Simulation summary

(001)-oriented Mg2MnB6 surface (space group C2/m), t_film = 6.2 Å by DFT (PBE) -> electron work function 3.84 eV
SnPbGe2 (space group R3m), (11-20) surface, 6.7 Å film by DFT-LDA -> electron work function 4.82 eV
(110)-oriented C49 HfSi2 surface (space group Cmcm), t_film = 14.3 Å by DFT (PBE) -> electron work function 3.22 eV [experiment: HfSi2 (Cmcm): work function = 4.51 eV (298 K)]
(001)-oriented ZrB12 surface (space group Fm-3m), t_film = 7.4 Å by DFT-LDA -> electron work function 5.60 eV
FeB-type YNi (space group Pnma), (001) surface, 8.1 Å film by DFT (PBEsol) -> electron work function 3.17 eV
TiMoSe4 (space group Pmma), atomically thin sheet, number of layers: 1 by DFT-LDA -> electron work function 5.79 eV
Ag, (001) surface slab, thickness: approx. 10 Å by DFT (PBE) -> electron work function 4.20 eV
β-SrSi2 (space group I41/amd), (110) surface, 4.7 Å film by PBE+D3 -> electron work function 3.03 eV
(11-20)-oriented LaYSb2 surface (space group R-3m), t_film = 6.8 Å by DFT (PBEsol) -> electron work function 3.44 eV
Pb2SeTe (space group R-3m), (11-20) surface, 6.8 Å film by DFT (PBE) -> electron work function 4.43 eV
6R-CaSi2 (space group R-3m), (11-20) surface, 3.8 Å film by DFT (r2SCAN) -> electron work function 3.65 eV
orthorhombic NiGe (space group Pnma), (100) surface, 5.3 Å film by DFT (PBE) -> electron work function 4.37 eV
(100)-oriented TaV surface (space group Cmmm), t_film = 9.6 Å by DFT (PBE) -> electron work function 3.71 eV
(110)-oriented RhAl3 surface (space group P4/mmm), t_film = 8.0 Å by DFT-LDA -> electron work function 4.73 eV
(11-20)-oriented TiAs surface (space group P63/mmc), t_film = 5.4 Å by DFT (r2SCAN) -> electron work function 4.32 eV
(100)-oriented TiNbO4 surface (space group Cmmm), t_film = 13.2 Å by DFT (PBEsol) -> electron work function 4.79 eV